Computed values

Bi1 Pd2 Y5 (I4/mcm) | r²SCAN | states at Fermi level with spin-orbit coupling: 0.71 per eV per atom
P1 Sb1 Sc4 Te2 (P2/m) | r²SCAN | states at Fermi level with spin-orbit coupling: 0.51 per eV per atom
Mg14ZnSn (Amm2) | r²SCAN | states at Fermi level with spin-orbit coupling: 0.39 per eV per atom
Mg1 Sn1 Zn1 (P63mc) | r²SCAN | states at Fermi level with spin-orbit coupling: 0.24 per eV per atom
YbRhIn5 (P4/mmm) | r²SCAN | states at Fermi level with spin-orbit coupling: 0.51 per eV per atom
Mn2TaGe (I4/mmm) | r²SCAN | states at Fermi level with spin-orbit coupling: 0.63 per eV per atom
Au1 Zn1 Zr1 (Immm) | r²SCAN | states at Fermi level with spin-orbit coupling: 0.46 per eV per atom
Mg6IrAu5 (Cmmm) | r²SCAN | states at Fermi level with spin-orbit coupling: 0.32 per eV per atom
Fe8 Ta3 Ti1 (R3m) | r²SCAN | states at Fermi level with spin-orbit coupling: 0.87 per eV per atom | cohesive energy with spin-orbit coupling: 5.45 eV/atom
CoPt14Cu (Amm2) | r²SCAN | states at Fermi level with spin-orbit coupling: 1.23 per eV per atom | cohesive energy with spin-orbit coupling: 5.06 eV/atom
Ir1 Os1 Sc2 (Fm-3m) | r²SCAN | states at Fermi level with spin-orbit coupling: 0.51 per eV per atom | cohesive energy with spin-orbit coupling: 6.30 eV/atom
Pt9Al2Sn (P4/mmm) | r²SCAN | states at Fermi level with spin-orbit coupling: 0.41 per eV per atom
Al2 Au2 Sn1 (P63/mmc) | r²SCAN | states at Fermi level with spin-orbit coupling: 0.24 per eV per atom
Ge2 Pt7 Sn2 Y1 (I4/mmm) | r²SCAN | states at Fermi level with spin-orbit coupling: 0.31 per eV per atom
Bi1 Ta1 Ti4 (P-1) | r²SCAN | states at Fermi level with spin-orbit coupling: 0.67 per eV per atom
Au6 Pd5 Sc1 (Immm) | r²SCAN | states at Fermi level with spin-orbit coupling: 0.43 per eV per atom